Computed values

According to MACE-MPA-0 (machine-learned potential), LuO₄Sb (P2/c, monoclinic) has a ΔH_f of -2.59 eV per atom.

At the r2SCAN level, Al₅N₂P₃ (R3m, rhombohedral) (-2.4% [112̄0] uniaxial strain) shows an E_strain of 4.644 meV per atom and an axial stress under uniaxial loading (tensile positive) of -3.913 GPa.

At the PBEsol level, PtTa₄ (I4/m, tetragonal) shows a ΔH_f of -0.28 eV per atom.

At the HSE06 level, SrAg2Ga (R-3m) (+1.6% uniaxial strain along [1-100], other dimensions held) (remark: without LO-TO splitting) shows a highest Γ-point phonon frequency of 162 cm^-1.

According to r2SCAN, rubidium hexafluorotantalate (Fm3̄m, cubic) has a softest optical mode frequency at q = 0 (negative if unstable) of 15.75 cm^-1, an average high-frequency dielectric constant of 1.656, a directionally averaged long-wavelength refractive index of 1.287 and an optical birefringence (extraordinary minus ordinary) of 0.000.

At the r2SCAN+D3(BJ)-ATM level, CdGa₄Sb₄Te (R3m, rhombohedral) shows a ΔH_f of -0.25 eV per atom.

At the HSE06 level, InLu₂S (R3̄m, rhombohedral) shows an average DOS within approximately ±0.2 eV of the Fermi level of 0.378 states/eV per atom and an average Fermi velocity of 5.374 10⁵ m/s.

According to PET-MAD-S 1.6+D3(BJ) (machine-learned potential), ordered AuSI₀.₂₅Br₀.₇₅ (P1, triclinic) has a cell volume per atom of 26.5 Å^3/atom.

According to sX-LDA, GeSi5 (Imm2) (+2% uniaxial strain along [001]) has a calculated VBM–CBM gap of 0.65 eV.

According to M08-HX, ordered In₀.₂₅Ga₀.₇₅P₀.₂₅Sb₀.₇₅ (Pmm2, orthorhombic) (remark: doubtful) has a calculated VBM–CBM gap of 2.65 eV.

At the HISS level, BiBr₆K₂Li (R3, rhombohedral) (remark: without LO-TO splitting) shows a highest Γ-point phonon frequency of 194 cm^-1.

At the r2SCAN level, Al2PN (P-4m2) shows a calculated VBM–CBM gap of 0.00 eV.

According to PBEsol, cobalt aluminide (P4/mmm, tetragonal) has a cell volume per atom of 11.2 Å^3/atom.

At the PBEsol level, ordered Sn₀.₆Si₀.₃Ge₀.₁ (R3m, rhombohedral) (at 1.5 GPa) shows a softest optical mode frequency at q = 0 (negative if unstable) of 27.77 cm^-1.

According to r2SCAN, AlBN2 (P-4m2) (+0.75% shear strain between [100] and [001]) has an E_strain of 0.322 meV per atom and a shear stress component of 1.704 GPa.

According to HSE06, IrPt₂Ti (P4/mmm, tetragonal) has a cell volume per atom of 14.6 Å^3/atom.